Within SCAN+rVV10, tetragonal AlBN$_{2}$ (P-4m2, No. 115) (-4.5% uniaxial deformation along [100], cell otherwise fixed) is found to have an E(ε) − E(0) of 34.54 meV atom⁻¹ and a stress along the uniaxial loading direction (positive for tension) of -31.92 GPa.